Computed values

PBEsol run on Ba3SeO6 [R-3] (remark: without LO-TO splitting) finished: highest-frequency Γ mode without LO–TO splitting = 682 cm⁻¹